DFT results

compound  symmetry  case  functional  result
HfCoFeSi2 (100)  I-4m2, tetragonal  5.6 Å thick film  r²SCAN  average nearest-neighbour interatomic distance 2.314 Å; height difference between the highest and lowest nuclei in the film 4.007 Å; shortest interatomic distance d_min 2.153 Å
SrZnGa2Sn  Imm2  (100) surface, 6.7 Å film  r²SCAN  average nearest-neighbour interatomic distance 2.813 Å; height difference between the highest and lowest nuclei in the film 5.018 Å; shortest interatomic distance d_min 2.602 Å
PdTi (110)  P4/mmm, tetragonal  3.9 Å thick film  r²SCAN  average nearest-neighbour interatomic distance 2.668 Å; height difference between the highest and lowest nuclei in the film 1.964 Å; shortest interatomic distance d_min 2.655 Å
V  -  (111) thin film, about 8 Å thick, with titanium in place of the outermost vanadium  GGA-PBEsol  average nearest-neighbour interatomic distance 2.482 Å; separation of the outermost nuclei along the surface normal 6.812 Å; nearest-neighbour separation between a substitutional atom and the host film 2.549 Å
Y3Au2Zn  -  (110) film, about 13 Å thick, with Ag for the outermost Au  GGA-PBEsol  average nearest-neighbour interatomic distance 2.983 Å; separation of the outermost nuclei along the surface normal 10.08 Å; nearest-neighbour separation between a substitutional atom and the host film 2.978 Å
Ca2ScCu9  C2/m  (100) surface, 4.1 Å film  r²SCAN  average nearest-neighbour interatomic distance 2.518 Å; height difference between the highest and lowest nuclei in the film 3.115 Å; shortest interatomic distance d_min 2.373 Å
Ni6Zn2C  Fm-3m  (111) surface, 16.6 Å film  r²SCAN  average nearest-neighbour interatomic distance 2.005 Å; height difference between the highest and lowest nuclei in the film 14.85 Å; shortest interatomic distance d_min 1.831 Å
ordered W0.625Mo0.375 (110)  P4/mmm, tetragonal  6.7 Å thick film  r²SCAN  average nearest-neighbour interatomic distance 2.672 Å; height difference between the highest and lowest nuclei in the film 4.372 Å; shortest interatomic distance d_min 2.654 Å
Ru6Hf2C (111)  Fm-3m, cubic  13.7 Å thick film  r²SCAN  average nearest-neighbour interatomic distance 2.193 Å; height difference between the highest and lowest nuclei in the film 11.41 Å; shortest interatomic distance d_min 2.001 Å
Ni2TaMg (110)  P4/mmm, tetragonal  4.3 Å thick film  r²SCAN  average nearest-neighbour interatomic distance 2.429 Å; height difference between the highest and lowest nuclei in the film 2.219 Å; shortest interatomic distance d_min 2.344 Å
TlYGeBr6  -  (11-20) thin film, ca. 14 Å thick, in the ordered crystal's own setting, outermost Br sites occupied by Cl  GGA-PBEsol  average nearest-neighbour interatomic distance 2.684 Å; separation of the outermost nuclei along the surface normal 13.28 Å; nearest-neighbour separation between a substitutional atom and the host film 2.317 Å
SnPd2Se3 (0001)  P-3m1, trigonal  15.0 Å thick film  r²SCAN  average nearest-neighbour interatomic distance 2.558 Å; height difference between the highest and lowest nuclei in the film 13.39 Å; shortest interatomic distance d_min 2.501 Å